When Sr4RhGa (C2/c) is calculated with DFT (r2SCAN), the cell volume per atom is 34.8 Å³ per atom.

We ran DFT (r2SCAN) on BaAu2Ge (I-4m2) and found that its cell volume per atom is 26.8 Å³ per atom.

We ran DFT (r2SCAN) on the 99Ru Mössbauer parameters of MoRuP (P-62m) and found that its ruthenium isomer shift referenced to metallic ruthenium is -0.30 mm/s.

When the 193Ir Mössbauer parameters of La7Ir5 (C2/m) is calculated with DFT (r2SCAN), the ⟨δ⟩ relative to Ir metal is 3.19 mm/s.